{"formula": "W vacancy near the interface of amorphous HfO2 on monolayer WSe2", "case": "z = 3.2 Å into the ML WSe2 from interface 2, site with 6 Se nearest neighbours", "xc": "HISS", "remark": "one site in one model; one charge is only metastable; the same calculation in HSE06 missed its lab check", "transition level above valence band of monolayer WSe2 (+1/0) [eV]": -0.09}